Sr$_{16}$Cu$_8$O$_{23}$ (P-1)
functional: r2SCAN+U
largest atomic moment: 0.54 μB
magnetisation: 0.00 T
lead of parallel spins over the best other order: -132 meV per magnetic atom

BeNbTe (Cmcm)
functional: r2SCAN+rVV10
volume: 18.9 Å³/atom

WO3 (P63)
functional: HSE06
calculated band gap: 3.35 eV
observed: WO3 (P21/c): band gap = 2.8 eV (approximate)

Tc$_5$BeSi$_2$ (I4/mcm), (0 0 1) facet
functional: r²SCAN
work function: 4.56 eV

CsGaP (P42/mcm)
functional: HSEsol
calculated least direct gap: 1.57 eV
density: 2.80 g/cm³
energy above competing phases: 165 meV/atom

Si16BC14N (Pmm2)
functional: r2SCANh
calculated band gap: 1.63 eV

Tl$_4$AgGaTe$_4$ (P-42m)
functional: r²SCAN
bulk modulus: 20 GPa

ringwoodite (Mg$_2$SiO$_4$), temperature: 300
functional: Boltzmann equation in r2SCAN
mean lattice thermal conductivity at 300 K by the Boltzmann equation in r2SCAN: 33.36 W/(m K)
lattice thermal conductivity in its worst direction at 300 K by the Boltzmann equation in r2SCAN: 33.36 W/(m K)
ratio of the best direction's lattice thermal conductivity to the worst's at 300 K by the Boltzmann equation in r2SCAN: 1.00
mean width of the phonons, as a share of their frequency, at 300 K by the Boltzmann equation in r2SCAN: 0.79 %
share of the lattice thermal conductivity that is tunnelling between modes at 300 K by the Boltzmann equation in r2SCAN: 1.94 %
observed: Mg2SiO4 (forsterite, Pnma): thermal conductivity = 3.336 W/(m K) (ceramic)

TiRuAs (P-62m)
functional: r2SCAN+rVV10
calculated band gap: 0.00 eV

Hf8Ti3Ta5Al12 (P6mm)
functional: r2SCAN, quasi-harmonic to first order
mean linear thermal expansion at 300 K by r2SCAN: 7.4 10⁻⁶/K
mean linear thermal expansion from 300 to 1000 K by r2SCAN: 7.9 10⁻⁶/K
mean Grüneisen parameter at 300 K by r2SCAN: 1.42
thermal pressure coefficient at 300 K by r2SCAN: 3.05 MPa/K

Sc2O2Te (P-3m1), (0001) surface
functional: r²SCAN
work function: 4.94 eV

defect chalcopyrite HgGa$_2$S$_4$, (1 0 3) facet
functional: r2SCAN+rVV10
surface energy: 0.69 J/m2

Sn$_3$Ge$_4$Si (P-43m)
functional: r2SCAN+rVV10
calculated band gap: 0.16 eV

Si$_3$C$_2$S$_2$ (P-4m2)
functional: HSE06
calculated least direct gap: 1.69 eV

AgPa$_3$N$_4$S$_2$ (P-3m1)
functional: HSE06, of the electrons alone, at long wavelengths
birefringence: 0.050
refractive index: 2.931

V$_2$Mo (P-3m1)
functional: r²SCAN
net magnetic moment: 0.00 μB/atom

Ca$_2$PtInGaAs$_3$ (P3m1)
functional: r2SCAN+rVV10
formation energy: -0.79 eV/atom

Li$_2$Zn$_3$Ge$_3$O$_4$N$_4$ (P-4), temperature: 300, mass of: Li, mass: 69.0
functional: Boltzmann equation in PET-MAD, on a structure that the potential relaxed and DFT didn't, with Li's mass set to 69
mean lattice thermal conductivity at 300 K by the Boltzmann equation in a learned potential, with one element's mass changed: 15.13 W/(m K)
lattice thermal conductivity in its best direction at 300 K by the Boltzmann equation in a learned potential, with one element's mass changed: 17.96 W/(m K)
lattice thermal conductivity in its worst direction at 300 K by the Boltzmann equation in a learned potential, with one element's mass changed: 9.47 W/(m K)
ratio of the best direction's lattice thermal conductivity to the worst's at 300 K by the Boltzmann equation in a learned potential, with one element's mass changed: 1.90
mean lattice thermal conductivity with one isotope of each element at 300 K by the Boltzmann equation in a learned potential, with one element's mass changed: 16.28 W/(m K)
mean width of the phonons, as a share of their frequency, at 300 K by the Boltzmann equation in a learned potential, with one element's mass changed: 1.03 %

TlPb$_2$InSe$_4$ (Cmmm)
functional: r²SCAN
shear modulus: 24 GPa
Young's modulus: 61 GPa

CdSe$_2$O$_5$ (C2/c)
functional: HSE06
calculated least direct gap: 4.71 eV
calculated band gap with spin-orbit coupling: 4.63 eV

Na$_2$BeSe$_2$ (Ibam)
functional: r2SCAN+rVV10
bulk modulus: 36 GPa

Cs2Ni2O3 (C2/m)
functional: HSE06
net magnetic moment: 0.00 μB/atom

ZnGa7 (Pm)
functional: r²SCAN
formation energy: 0.01 eV/atom

Nb$_5$V$_4$O$_{12}$ (Pm)
functional: r2SCAN+U
formation energy: -2.49 eV/atom

ZrPtSi (F-43m), temperature: 300, bands: hse06, carriers: holes, doping: 19
functional: AMSET (r2SCAN's bands fitted to HSE06's, with spin-orbit coupling)
share of polar phonons in the pure crystal's scattering of holes at 300 K: 79 %
rate at which polar phonons scatter holes in the pure crystal at 300 K: 19.6 per ps
conductivity with 10¹⁹ holes per cm³ at 300 K by AMSET: 129 S/cm
Seebeck coefficient with 10¹⁹ holes per cm³ at 300 K by AMSET: 343 μV/K

La$_4$O$_4$Se$_3$ (Amm2)
functional: r2SCAN+rVV10
shear modulus: 30 GPa
Young's modulus: 81 GPa

Mg$_4$Pt$_3$H$_5$ (I4mm), (1 0 1) facet
functional: r²SCAN
surface energy: 0.80 J/m2

(SOF3)(BF4) (P3m1)
functional: BSE on r2SCAN
linear dichroism of the S K edge: 1.85 Mb
depth of the S K edge's first peak under the conduction band by the Bethe-Salpeter equation: 6.6 eV

Li$_{16}$Cu$_5$Ge$_5$Te$_3$ (R3m), (0001) facet
functional: r²SCAN
surface energy: 0.26 J/m2

Cs$_2$CaGeCl$_6$ (Fm-3m), gap: G0W0
functional: derived from HSE06, and from the Bethe-Salpeter equation (on r2SCAN's bands, from G0W0's gap), with any spin-orbit correction
photon energy of the first bright exciton, with its try's spin-orbit shift: 5.24 eV

Tm$_2$NiSn$_6$ (Cmmm)
functional: r2SCAN, from the Fermi surface
mean plasma frequency: 4.60 eV

PbPdO2 (I4/mmm)
functional: r²SCAN
bulk modulus: 85 GPa